Simulation summary

- In2TeS (R3m): HSE06+D3 calculated min. direct gap 1.049 eV